Calculated properties

Q: What does r2SCAN give for CuPdOSe in P4/nmm?
A: The electric field gradient V$_{zz}$ at Cu is -5.05 ×10²¹ V/m², the η$_Q$(Cu) is 0.00, the absolute value of eQV_zz/h at the copper nucleus is 26.9 MHz, the highest NQR transition frequency for Cu is 13.4 MHz, the electric field gradient V$_{zz}$ at O is 16.8 ×10²¹ V/m² and the η$_Q$(O) is 0.00.

Task: estimate the r2SCAN result for Mn$_3$Fe in P4/mmm.
Answer: site-resolved magnetic moment (Fe) 3.03 Bohr magnetons

Q: What does r2SCAN+rVV10 give for Rb$_2$Zn$_2$SnTe$_4$ in C2/m?
A: The atomic volume is 33.5 Å³/atom.

Q: What does r2SCAN+rVV10 give for FrAgMgS$_2$ in Cmme?
A: The nearest-neighbour bond length d(Ag–S) is 2.37 Å, the nearest-neighbour bond length d(Mg–S) is 2.46 Å and the nearest-neighbour bond length d(Fr–S) is 3.62 Å.

Task: estimate the r2SCAN+rVV10 result for BaSn6Bi2 in C2/m.
Answer: electric field gradient V$_{zz}$ at Ba 6.36 ×10²¹ V/m², η$_Q$(Ba) 0.13, absolute value of eQV_zz/h at the barium nucleus 36.3 MHz, highest NQR transition frequency for Ba 18.2 MHz, electric field gradient V$_{zz}$ at Bi -33.2 ×10²¹ V/m² and η$_Q$(Bi) 0.71

Q: What does r2SCAN+rVV10 give for C$_6$H$_{10}$Ag$_2$I$_2$N$_2$S$_2$ in P$\bar{1}$?
A: The number of 1s electrons per hydrogen atom in filled states is 0.6, the hydrogen 1s band centre (filled states only, valence band top at zero) is -6.09 eV, the number of 3p electrons per sulfur atom in filled states is 4.3, the sulfur 3p band centre (filled states only, valence band top at zero) is -2.69 eV, the number of 5p electrons per iodine atom in filled states is 5.5 and the iodine 5p band centre (filled states only, valence band top at zero) is -1.66 eV.

Q: What does HSE06 give for Tl$_3$Sc$_3$PaS$_8$ in R$\bar{3}$m?
A: The calculated energy gap is 0.90 eV.

Task: estimate the r2SCAN+rVV10 shifted to the HSE06 gap result for C$_2$H$_7$N$_3$O$_3$ in Pna2$_1$.
Answer: lowest photon energy with direct absorption coefficient α$_{dir}$ ≥ 1 μm⁻¹ 4.36 eV, calculated excess of the optical onset over the energy gap 0.41 eV, lowest photon energy with direct absorption coefficient α$_{dir}$ ≥ 10 μm⁻¹ 4.37 eV, α$_{dir}$(589 nm) 0.00 per μm and ideal solar cell efficiency for a 0.5 μm thick absorber with direct absorption only 0.0 %

Q: What does r2SCAN give for Cr$_6$CN in P$\bar{1}$?
A: The unscreened plasma frequency is 0.71 eV, the rms electron group velocity at E$_F$ is 1.14 ×10⁵ m/s, the interconnect figure of merit ρλ is 132 ×10⁻¹⁶ Ω m², the lowest Drude plasma frequency is 0.62 eV, the ω$_p$,max is 0.81 eV and the resistivity scaling figure of merit ρλ for the best axis is 116 ×10⁻¹⁶ Ω m².

Task: estimate the r2SCAN result for YZnSi in P6$_3$/mmc.
Answer: formation enthalpy -0.73 eV/atom

Task: estimate the r2SCAN+rVV10 result for KBiMgI6 in P312.
Answer: calculated direct gap E$_g$,dir with spin-orbit coupling included 2.00 eV

Task: estimate the r2SCAN result for CeFeSb$_2$ in C2/m.
Answer: Bader volume averaged over Ce sites 22.0 Å³, Bader volume averaged over Fe sites 15.4 Å³ and Bader volume averaged over Sb sites 30.8 Å³

Task: estimate the r2SCAN result for AuIn7 in Fm-3m.
Answer: interband contribution to ε$_2$ at 0.5 eV 143, interband contribution to ε$_2$ at 0.75 eV 76, interband contribution to ε$_2$ at 1 eV 44, interband contribution to ε$_2$ at 1.25 eV 33, interband contribution to ε$_2$ at 1.5 eV 34 and interband contribution to ε$_2$ at 2 eV 16

Task: estimate the r2SCAN+rVV10 result for Cs$_2$GeI$_2$Br$_4$ in I4/mmm.
Answer: hull distance 19 meV per atom, E$_{coh}$ 2.78 eV/atom, calculated density 4.66 g/cm^3 and formation energy E$_f$ calculated with spin–orbit coupling (SOC) -1.175 eV/atom

Task: estimate the r2SCAN+rVV10 result for K2LiTlSb2 in Ibam.
Answer: total DOS at the Fermi energy calculated with SOC 0.11 per eV per atom

Task: estimate the r2SCAN + spin-orbit coupling result for Cs$_3$BaMn$_2$F$_9$ in P$\bar{3}$m1.
Answer: magnetic anisotropy constant K -0.018 MJ/m³ and MCA energy -0.016 meV per magnetic atom

Q: What does r2SCAN give for Ba$_2$RhCuZn$_6$ in Fm$\bar{3}$m?
A: The atomic volume is 22.3 Å³/atom.

Q: What does r2SCAN give for Zr$_4$PdPt$_3$ in Pm?
A: The nearest-neighbour bond length d(Zr–Pt) is 2.75 Å and the nearest-neighbour bond length d(Zr–Pd) is 2.77 Å.

Q: What does r2SCAN give for Ag$_2$AuGa$_8$ in C2/m?
A: The ε$_1$ at 633 nm is -24 and the imaginary part of the relative permittivity at 633 nm is 29.

Task: estimate the r2SCAN shifted to the HSE06 gap result for EuHf(BO$_3$)$_2$ in R$\bar{3}$.
Answer: n(0) 1.79, ion-clamped dielectric constant 3.21, n at 589 nm 1.83, birefringence in the long-wavelength limit 0.045, Δn(589 nm) 0.039 and Abbe number (ν$_d$) 25

Q: What does r2SCAN+rVV10 give for Cl8In2TlU in P2/m, No. 10?
A: The electron effective mass along a direction 9° from [101] is 3.3 m₀, the electron effective mass along a direction 5° from [10$\bar{1}$] is 6.0 m₀ and the electron m* (∥ b) is 35 m₀.

Q: What does r2SCAN+rVV10 give for Rb$_4$Zn$_7$As$_7$ in Cmcm?
A: The nearest-neighbour bond length d(Zn–As) is 2.42 Å, the As–As nearest-neighbor distance is 2.50 Å and the nearest-neighbour bond length d(Rb–As) is 3.36 Å.

Q: What does r2SCAN+rVV10 give for Ca$_2$In$_3$Bi$_3$ in Pmmm?
A: The electric field gradient V$_{zz}$ at Ca is 0.78 ×10²¹ V/m², the η$_Q$(Ca) is 0.27, the absolute value of eQV_zz/h at the calcium nucleus is 0.767 MHz and the highest NQR transition frequency for Ca is 0.163 MHz.

Task: estimate the r2SCAN result for Zr$_3$NiO in Cmcm.
Answer: 44 component of the elastic stiffness tensor in Voigt notation 50.2 GPa, 55 component of the elastic stiffness tensor in Voigt notation 84.4 GPa and 66 component of the elastic stiffness tensor in Voigt notation 77.7 GPa

Q: What does r2SCAN+rVV10 give for C$_4$H$_6$B$_{12}$Cs$_2$I$_{12}$N$_2$ in C2/m?
A: The calculated energy gap is 2.16 eV.

Task: estimate the r2SCAN+U result for CsCrAs2O7 in P21/c.
Answer: DOS effective mass m$_d$* of the conduction band 5.2 m₀, N$_C$ (300 K) 3e+20 cm^-3, energy of the next same-spin conduction band above the lowest conduction band 0.00 eV, effective mass (holes) 9.2 m₀, hole DOS mass m$_{dh}$ 6.1 m₀ and N$_V$ (300 K) 3.8e+20 cm^-3

Experimentally, AlTi4N3 (P63/mmc) has a band gap of 0 eV (a metal, no gap).
Q: What does HSE06 give for AlTi$_4$N$_3$ MAX phase?
A: The calculated energy gap is 0.00 eV.

Task: estimate the r2SCAN+rVV10 result for C$_9$H$_{18}$ClNO$_2$ in P2$_1$.
Answer: number of 2p electrons per nitrogen atom in filled states 4.0, nitrogen 2p band centre (filled states only, valence band top at zero) -6.94 eV, number of 3p electrons per chlorine atom in filled states 5.7 and chlorine 3p band centre (filled states only, valence band top at zero) -0.26 eV

Q: What does r2SCAN+rVV10 give for PbSe$_3$ in Pnma?
A: The formation enthalpy is -0.23 eV/atom.

Task: estimate the r2SCAN+rVV10 result for CsLiPtBr$_6$ in P312.
Answer: formation enthalpy -1.02 eV/atom

Task: estimate the r2SCAN+rVV10 result for Y$_5$Sb$_4$Se in I4/mmm.
Answer: yttrium 4d density of states at the Fermi energy per eV per yttrium atom 0.35, antimony 5s density of states at the Fermi energy per eV per antimony atom 0.002, antimony 5p density of states at the Fermi energy per eV per antimony atom 0.076 and selenium 4p density of states at the Fermi energy per eV per selenium atom 0.044

Task: estimate the r2SCAN + spin-orbit coupling result for Ti$_2$Fe$_4$GaAl in P4/mmm.
Answer: spin magnetisation 0.26 T